Calculated properties

When Ba₃Sb₂P (space group P6̄2m) is calculated with r²SCAN+rVV10, the root-mean-square displacement of barium along the c axis at 298 K is 0.115 Å, the rms vibrational amplitude of barium in a direction perpendicular to c at 298 K is 0.113 Å, the root-mean-square displacement of antimony along the c axis at 298 K is 0.111 Å, the rms vibrational amplitude of antimony in a direction perpendicular to c at 298 K is 0.121 Å, the root-mean-square displacement of phosphorus along the c axis at 298 K is 0.105 Å and the rms vibrational amplitude of phosphorus in a direction perpendicular to c at 298 K is 0.122 Å.
We ran DFT-r2SCAN on hexagonal perovskite Ba₃MgSb₂O₉ and found that its root-mean-square displacement of oxygen along the c axis at 298 K is 0.093 Å and its rms vibrational amplitude of oxygen in a direction perpendicular to c at 298 K is 0.094 Å.
We ran DFT-r2SCAN on Ca₃Ce₂ZrN₆ (space group C2/m) and found that its u_rms(Zr) along a at 298 K is 0.062 Å, its u_rms(Zr) along b at 298 K is 0.063 Å, its root-mean-square displacement of zirconium along the c axis at 298 K is 0.071 Å, its u_rms(N) along a at 298 K is 0.081 Å, its u_rms(N) along b at 298 K is 0.081 Å and its root-mean-square displacement of nitrogen along the c axis at 298 K is 0.077 Å.
When La₂Co₂AlC (space group Immm) is calculated with DFT-r2SCAN, the u_rms(La) along a at 298 K is 0.092 Å, the u_rms(La) along b at 298 K is 0.100 Å, the root-mean-square displacement of lanthanum along the c axis at 298 K is 0.095 Å, the u_rms(Co) along a at 298 K is 0.084 Å, the u_rms(Co) along b at 298 K is 0.081 Å and the root-mean-square displacement of cobalt along the c axis at 298 K is 0.113 Å.
We ran DFT-r2SCAN on Sr₂WN₃ (space group P1̄) and found that its u_rms(N) along a at 298 K is 0.111 Å, its u_rms(N) along b at 298 K is 0.099 Å and its root-mean-square displacement of nitrogen along the c axis at 298 K is 0.100 Å.
We ran DFT-r2SCAN on Ho2Zn(SO4)2(TeO3)2 (space group P-1) and found that its u_rms(O) along a at 298 K is 0.110 Å, its u_rms(O) along b at 298 K is 0.106 Å and its root-mean-square displacement of oxygen along the c axis at 298 K is 0.102 Å.
We ran DFT-r2SCAN on Sc₃GaO₆ (space group R3̄) and found that its root-mean-square displacement of scandium along the c axis at 298 K is 0.063 Å, its rms vibrational amplitude of scandium in a direction perpendicular to c at 298 K is 0.060 Å, its root-mean-square displacement of gallium along the c axis at 298 K is 0.063 Å, its rms vibrational amplitude of gallium in a direction perpendicular to c at 298 K is 0.059 Å, its root-mean-square displacement of oxygen along the c axis at 298 K is 0.073 Å and its rms vibrational amplitude of oxygen in a direction perpendicular to c at 298 K is 0.069 Å.
We ran r²SCAN+rVV10 on Na(H3PO4)(HSO4) (space group P21) and found that its u_rms(Na) along a at 298 K is 0.130 Å, its u_rms(Na) along b at 298 K is 0.137 Å, its root-mean-square displacement of sodium along the c axis at 298 K is 0.174 Å, its u_rms(H) along a at 298 K is 0.177 Å, its u_rms(H) along b at 298 K is 0.175 Å and its root-mean-square displacement of hydrogen along the c axis at 298 K is 0.182 Å.
We ran DFT-r2SCAN on 12R-Ba₄ZrRu₃O₁₂ and found that its root-mean-square displacement of oxygen along the c axis at 298 K is 0.091 Å and its rms vibrational amplitude of oxygen in a direction perpendicular to c at 298 K is 0.093 Å.
When MgPtTeO₆ (space group P4₂nm) is calculated with DFT-r2SCAN, the root-mean-square displacement of oxygen along the c axis at 298 K is 0.060 Å and the rms vibrational amplitude of oxygen in a direction perpendicular to c at 298 K is 0.080 Å.
We ran r²SCAN+U on SrFe(PO₄)F₂ (space group P2₁/c) and found that its u_rms(Sr) along a at 298 K is 0.120 Å, its u_rms(Sr) along b at 298 K is 0.098 Å, its root-mean-square displacement of strontium along the c axis at 298 K is 0.087 Å, its u_rms(Fe) along a at 298 K is 0.073 Å, its u_rms(Fe) along b at 298 K is 0.076 Å and its root-mean-square displacement of iron along the c axis at 298 K is 0.068 Å.
When Mn2CrV3(PO4)6 (space group P1) is calculated with r²SCAN+U, the u_rms(Mn) along a at 298 K is 0.084 Å, the u_rms(Mn) along b at 298 K is 0.084 Å, the root-mean-square displacement of manganese along the c axis at 298 K is 0.086 Å, the u_rms(Cr) along a at 298 K is 0.061 Å, the u_rms(Cr) along b at 298 K is 0.061 Å and the root-mean-square displacement of chromium along the c axis at 298 K is 0.061 Å.
We ran DFT-r2SCAN on YAgSeS (space group P2₁) and found that its u_rms(Se) along a at 298 K is 0.100 Å, its u_rms(Se) along b at 298 K is 0.100 Å, its root-mean-square displacement of selenium along the c axis at 298 K is 0.098 Å, its u_rms(S) along a at 298 K is 0.100 Å, its u_rms(S) along b at 298 K is 0.099 Å and its root-mean-square displacement of sulfur along the c axis at 298 K is 0.101 Å.
When BaAsSe₃ (space group P2₁/c) is calculated with r²SCAN+rVV10, the u_rms(Ba) along a at 298 K is 0.152 Å, the u_rms(Ba) along b at 298 K is 0.136 Å, the root-mean-square displacement of barium along the c axis at 298 K is 0.132 Å, the u_rms(As) along a at 298 K is 0.123 Å, the u_rms(As) along b at 298 K is 0.121 Å and the root-mean-square displacement of arsenic along the c axis at 298 K is 0.117 Å.
We ran DFT-r2SCAN on Sc₂CrIr₅B₂ (space group P4/mbm) and found that its root-mean-square displacement of scandium along the c axis at 298 K is 0.059 Å, its rms vibrational amplitude of scandium in a direction perpendicular to c at 298 K is 0.072 Å, its root-mean-square displacement of chromium along the c axis at 298 K is 0.064 Å, its rms vibrational amplitude of chromium in a direction perpendicular to c at 298 K is 0.058 Å, its root-mean-square displacement of iridium along the c axis at 298 K is 0.061 Å and its rms vibrational amplitude of iridium in a direction perpendicular to c at 298 K is 0.054 Å.
We ran DFT-r2SCAN on YBS₃ (space group P2₁/c) and found that its u_rms(Y) along a at 298 K is 0.098 Å, its u_rms(Y) along b at 298 K is 0.090 Å, its root-mean-square displacement of yttrium along the c axis at 298 K is 0.092 Å, its u_rms(B) along a at 298 K is 0.095 Å, its u_rms(B) along b at 298 K is 0.092 Å and its root-mean-square displacement of boron along the c axis at 298 K is 0.094 Å.
When Ti₄V₂O₉ (space group Cc) is calculated with r²SCAN+U, the u_rms(O) along a at 298 K is 0.071 Å, the u_rms(O) along b at 298 K is 0.073 Å and the root-mean-square displacement of oxygen along the c axis at 298 K is 0.074 Å.
When Ir₅Sn₇ (space group I4mm) is calculated with DFT-r2SCAN, the root-mean-square displacement of iridium along the c axis at 298 K is 0.071 Å, the rms vibrational amplitude of iridium in a direction perpendicular to c at 298 K is 0.071 Å, the root-mean-square displacement of tin along the c axis at 298 K is 0.077 Å and the rms vibrational amplitude of tin in a direction perpendicular to c at 298 K is 0.072 Å.
We ran DFT-r2SCAN on α-gallium oxide hydroxide (space group Pnma) and found that its u_rms(H) along a at 298 K is 0.140 Å, its u_rms(H) along b at 298 K is 0.140 Å and its root-mean-square displacement of hydrogen along the c axis at 298 K is 0.101 Å.
We ran DFT-r2SCAN on brookite titania and found that its u_rms(Ti) along a at 298 K is 0.066 Å, its u_rms(Ti) along b at 298 K is 0.069 Å, its root-mean-square displacement of titanium along the c axis at 298 K is 0.068 Å, its u_rms(O) along a at 298 K is 0.071 Å, its u_rms(O) along b at 298 K is 0.074 Å and its root-mean-square displacement of oxygen along the c axis at 298 K is 0.075 Å.
We ran DFT-r2SCAN on Rb₂O₂H₂SeCl₄ (space group Cmc2₁) and found that its u_rms(Cl) along a at 298 K is 0.172 Å, its u_rms(Cl) along b at 298 K is 0.166 Å and its root-mean-square displacement of chlorine along the c axis at 298 K is 0.191 Å.
We ran DFT-r2SCAN on Ag₂MnSnS₄ (space group I4̄2m) and found that its root-mean-square displacement of sulfur along the c axis at 298 K is 0.127 Å and its rms vibrational amplitude of sulfur in a direction perpendicular to c at 298 K is 0.135 Å.
When CuHgSeCl (space group Pbam) is calculated with DFT-r2SCAN, the u_rms(Se) along a at 298 K is 0.136 Å, the u_rms(Se) along b at 298 K is 0.130 Å, the root-mean-square displacement of selenium along the c axis at 298 K is 0.130 Å, the u_rms(Cl) along a at 298 K is 0.181 Å, the u_rms(Cl) along b at 298 K is 0.147 Å and the root-mean-square displacement of chlorine along the c axis at 298 K is 0.157 Å.
We ran r²SCAN+rVV10 on NaTlAc₂Te₄ (space group P2/m) and found that its u_rms(Na) along a at 298 K is 0.209 Å, its u_rms(Na) along b at 298 K is 0.202 Å, its root-mean-square displacement of sodium along the c axis at 298 K is 0.190 Å, its u_rms(Tl) along a at 298 K is 0.148 Å, its u_rms(Tl) along b at 298 K is 0.147 Å and its root-mean-square displacement of thallium along the c axis at 298 K is 0.138 Å.
We ran r²SCAN+U on MgMn₂WO₆ (space group P2₁/c) and found that its u_rms(W) along a at 298 K is 0.062 Å, its u_rms(W) along b at 298 K is 0.060 Å, its root-mean-square displacement of tungsten along the c axis at 298 K is 0.061 Å, its u_rms(O) along a at 298 K is 0.085 Å, its u_rms(O) along b at 298 K is 0.085 Å and its root-mean-square displacement of oxygen along the c axis at 298 K is 0.089 Å.
We ran DFT-r2SCAN on potassium beryllium oxalate (space group Pnma) and found that its u_rms(C) along a at 298 K is 0.127 Å, its u_rms(C) along b at 298 K is 0.128 Å, its root-mean-square displacement of carbon along the c axis at 298 K is 0.121 Å, its u_rms(O) along a at 298 K is 0.146 Å, its u_rms(O) along b at 298 K is 0.152 Å and its root-mean-square displacement of oxygen along the c axis at 298 K is 0.139 Å.
When zircon-type NbBO₄ is calculated with DFT-r2SCAN, the root-mean-square displacement of niobium along the c axis at 298 K is 0.042 Å, the rms vibrational amplitude of niobium in a direction perpendicular to c at 298 K is 0.046 Å, the root-mean-square displacement of boron along the c axis at 298 K is 0.052 Å, the rms vibrational amplitude of boron in a direction perpendicular to c at 298 K is 0.060 Å, the root-mean-square displacement of oxygen along the c axis at 298 K is 0.054 Å and the rms vibrational amplitude of oxygen in a direction perpendicular to c at 298 K is 0.067 Å.
When LuWO₄ (space group P2/c) is calculated with r²SCAN+U, the u_rms(O) along a at 298 K is 0.075 Å, the u_rms(O) along b at 298 K is 0.076 Å and the root-mean-square displacement of oxygen along the c axis at 298 K is 0.077 Å.
When Mg₂Al₃TiS₈ (space group R3̄m) is calculated with DFT-r2SCAN, the root-mean-square displacement of sulfur along the c axis at 298 K is 0.089 Å and the rms vibrational amplitude of sulfur in a direction perpendicular to c at 298 K is 0.090 Å.
We ran DFT-r2SCAN on perovskite copper(II) selenite and found that its u_rms(Cu) along a at 298 K is 0.088 Å, its u_rms(Cu) along b at 298 K is 0.081 Å, its root-mean-square displacement of copper along the c axis at 298 K is 0.098 Å, its u_rms(Se) along a at 298 K is 0.076 Å, its u_rms(Se) along b at 298 K is 0.074 Å and its root-mean-square displacement of selenium along the c axis at 298 K is 0.079 Å.
When CdCl2-type nickel dichloride is calculated with r²SCAN+U+rVV10, the root-mean-square displacement of nickel along the c axis at 298 K is 0.121 Å, the rms vibrational amplitude of nickel in a direction perpendicular to c at 298 K is 0.090 Å, the root-mean-square displacement of chlorine along the c axis at 298 K is 0.115 Å and the rms vibrational amplitude of chlorine in a direction perpendicular to c at 298 K is 0.100 Å.
We ran DFT-r2SCAN on Mg3P2 (space group P42/nmc) and found that its root-mean-square displacement of magnesium along the c axis at 298 K is 0.103 Å, its rms vibrational amplitude of magnesium in a direction perpendicular to c at 298 K is 0.103 Å, its root-mean-square displacement of phosphorus along the c axis at 298 K is 0.090 Å and its rms vibrational amplitude of phosphorus in a direction perpendicular to c at 298 K is 0.091 Å.